crystal, symmetry, case, functional, remark, result
TeS, P1, -, HSE06 + SOC, -, undoped Seebeck coefficient with scattering by density of states (900 K) 24 μV/K
C30H12F6N2O2S4, P-1, -, r2SCAN+rVV10 shifted to the HSE06 gap, -, refractive index at 589 nm 3.48
K2LiVO4, C2/m, T = 300 K, r²SCAN, -, four phonon percent of heat carrying phonons scattering 25; tunnelling percent of conductivity 29
Sc2Zr8O19, P-4m2, holes in the valence band, HSE06 + SOC, "The holes are so heavy that they may hop rather than move in bands, which the calculation assumes", Seebeck coefficient at 300 K (doping 1e+18 per cm³) 669 μV/K; Seebeck coefficient at 300 K (doping 1e+19 per cm³) 471 μV/K; Seebeck coefficient at 300 K (doping 1e+20 per cm³) 274 μV/K; Seebeck coefficient at 300 K (doping 1e+21 per cm³) 97 μV/K
beta-ZnP2O6, -, -, r²SCAN, -, "rms displacement at 298 K (O, a) 0.143 Å; rms displacement at 298 K (O, b) 0.144 Å; rms displacement at 298 K (O, c) 0.137 Å"
Zr5TiNi6, C2/m, -, r²SCAN, -, volume 16 Å³ per atom
orthorhombic Bi2S3 (100)/tetragonal Cu2HgGeS4 (001) heterojunction, -, -, r2SCAN+rVV10 with HSE06 band edges, this method missed its lab check, conduction offset (film less substrate) -0.73 eV
Cu2HgSiTe2S2, C2, -, r²SCAN, -, "rms displacement at 298 K (Si, a) 0.090 Å; rms displacement at 298 K (Si, b) 0.092 Å; rms displacement at 298 K (Si, c) 0.093 Å; rms displacement at 298 K (Te, a) 0.105 Å; rms displacement at 298 K (Te, b) 0.100 Å; rms displacement at 298 K (Te, c) 0.101 Å"
Sc3Ir3Ge2Si, P-62m, -, r²SCAN, -, quadrupole coupling size (Ir) 202 MHz; highest NQR line (Ir) 101 MHz
Rb3AuTe2, R-3c, -, r2SCAN+rVV10, -, field gradient Vzz (Au) -50.7 ×10²¹ V/m²; field gradient's asymmetry (Au) 0.00
Rb3U2S7, C2/m, -, r2SCAN+rVV10, -, volume 28 Å³ per atom
L12 TiCo3, -, "neutral V_Ti center, Ti-rich", r²SCAN, ends as Co on Ti's site beside a vacancy of Co, change of net moment 3.7 μB
SrMnC, P4/nmm, -, r2SCAN + SOC, -, "orbital moments (spins along a, Mn) 0.012 μB"
Fe4Rh3Ir, Pmmm, -, r2SCAN + SOC, -, magnetic anisotropy constant 0.011 MJ/m³; magnetic anisotropy energy 0.0018 meV per magnetic atom
Cs3Pr3NpS8, R-3m, -, r2SCAN+rVV10, -, "sizes of spin moments without 4f moments (with spin-orbit coupling, Np) 2.78 μB"
ordered AlAs0.5P0.5, P-4m2, P_i center, r2SCAN with HSE06 band edges, further charges may be stable, unpaired electrons (charge +3) 0.00